Simulation summary

crystal; symmetry; case; functional; density of states within about 0.4 eV of the Fermi level [states/eV per atom]
Al4CoGe2Sc2; I4/mmm, tetragonal; Si substitutional on Ge (SiGe), 1 in 8; vdW-DF3-opt1; 0.316